DFT results

ωB97M-V/SMD//B3LYP-D4 gives the third transition state in the aqueous cleavage of the Si-Si bond of SiH(OH)2-SiH3 (a cluster model of silicon) by HF with H3O⁺ (3 further explicit waters, etchant at 1 mol/L, its parts already together, associative path; at this point: 3 H transfers) an intrinsic atomic orbital (IAO) charge on the Si center of 1.77 e and an intrinsic atomic orbital (IAO) charge of the departing silicon of -0.18 e.
ωB97M-V/SMD//B3LYP-D4 predicts that the third transition state in the aqueous cleavage of the Si-Si bond of SiH(OH)-Si on an edge of a ten-atom cage cut from silicon and capped with H, as on a (100) face (a cluster model of silicon) by F⁻ with NH4⁺ (3 further explicit waters, etchant at 1 mol/L, its parts already together, associative path; at this point: H transfer) has an intrinsic atomic orbital (IAO) charge on the Si center of 1.29 e and an intrinsic atomic orbital (IAO) charge of the departing silicon of -0.20 e.
ωB97M-V/SMD//B3LYP-D4 predicts that the third transition state in the aqueous cleavage of the Si-Si bond of SiHF-Si on an edge of a ten-atom cage cut from silicon and capped with H, as on a (100) face (a cluster model of silicon) by water (helped by NH3) (3 further explicit waters, etchant at 1 mol/L, associative path; at this point: H transfer) has an intrinsic atomic orbital (IAO) charge on the Si center of 1.29 e and an intrinsic atomic orbital (IAO) charge of the departing silicon of -0.21 e.